{"formula": "MgAl2O4(100) (Fd-3m)/SrRuO3(010) (Pnma)", "xc": "r2SCAN+rVV10", "remark": "this method missed its lab check", "static ε_zz of the film (z along the normal)": 7.97}
{"formula": "Hf3Ge(100) (P42/n)/HfO2(100) (P42/nmc) interface", "xc": "r2SCAN+rVV10 with HSE06 band edges", "remark": "this method failed a lab check: a barrier's change between two metals on one substrate", "electron Schottky barrier [eV]": 1.22, "hole Schottky barrier [eV]": 5.09}
{"formula": "ZnSe/ZnxMg1−xS (x = 0.0625) heterojunction on Cd0.375Mg0.625S(001)", "xc": "HSE06+SOC", "barrier height for electrons going from ZnSe to Zn0.0625Mg0.9375S [eV]": 0.533, "barrier height for holes going from ZnSe to Zn0.0625Mg0.9375S [eV]": 1.543, "theoretical bandgap of ZnSe [eV]": 2.225, "theoretical bandgap of Zn0.0625Mg0.9375S [eV]": 4.301}
{"formula": "crystalline WC on amorphous HfSiO4", "xc": "r2SCAN with HSE06 band edges", "remark": "a learned potential made the glass; doubtful", "hole Schottky barrier [eV]": 4.339}